Simulation summary

Calculations on a two-dimensional (2D) nanosheet of 6R-tantalum(IV) sulfide (R3m, No. 160) (1-layer-thick film) with DFT (PBEsol) (remark: doubtful: it includes the strain energy of another functional's geometry) yield a formation energy of -1.1 eV per atom.

With DFT (PBE), we obtain for Si₃Ge₂C₃ (Fmm2, No. 42) (remark: doubtful: it includes the strain energy of another functional's geometry) a formation energy of 0.3 eV per atom.

When Al2O3 (R-3c) is measured, the formation enthalpy is -1675.7 kJ/mol (rhombohedral, 298 K). With DFT (PBE), we obtain for α-aluminum oxide a formation energy of -3.0 eV per atom.

Calculations on beta-MoNi₄ with DFT (PBE) yield a formation energy of -0.1 eV per atom.

Experimentally, LiOH (P4/nmm) has a formation enthalpy of -484.93 kJ/mol (298.15 K). Calculations on lithium hydroxide (P4/nmm, No. 129) with r2SCAN+D4 (remark: doubtful: it includes the strain energy of another functional's geometry) yield a formation energy of -1.7 eV per atom.

Calculations on Hf2ZrTiO8 (Cmm2) with DFT (PBE) yield a formation energy of -3.3 eV per atom.

In experiments on HfN (Fm-3m), the formation enthalpy is -368.84 kJ/mol, or -1.9114 eV/atom (298 K). Calculations on delta-hafnium mononitride with r2SCAN+SOC (remark: doubtful: it includes the strain energy of another functional's geometry) yield a formation energy of -1.9 eV per atom.

Measurements on GaAs (F-43m) find a formation enthalpy of -17 kcal/mol (298 K). Calculations on gallium(III) arsenide with DFT-LDA yield a formation energy of -0.3 eV per atom.

With DFT (PBEsol), we obtain for Ta₂CuAl (Pmmm, No. 47) a formation energy of -0.1 eV per atom.

With PET-OMAD-S (machine-learned potential), we obtain for TaNb₄VN₆ (Amm2, No. 38) a formation energy of -1.3 eV per atom.

With DFT-LDA, we obtain for a two-dimensional (2D) nanosheet of WMoS₂Se₂ (Pm, No. 6) (1-layer-thick film) (remark: doubtful: it includes the strain energy of another functional's geometry) a formation energy of -0.8 eV per atom.

Measurements on Ta2O5 (phase not stated) find a formation enthalpy of -2090 kJ/mol (298 K). Calculations on tantala (Pbam, No. 55) with DFT-LDA (remark: doubtful: it includes the strain energy of another functional's geometry) yield a formation energy of -3.0 eV per atom.